Simulation summary

When the gas-phase ion-pair formation e⁻ + MoO2(OiPr) → MoO2⁻ + OiPr⁺ (rearranged) + e⁻ is calculated with PBE0-D3(BJ)//ωB97X-D3(BJ) (remark: not checked against measurements), the thermochemical threshold energy at 0 K is 8.03 eV.